DFT results

intermetallic ScHfIr2 [No. 123], (1 1 0) surface, film thickness 11.0 Å; TM; calculated bandgap 0.00 eV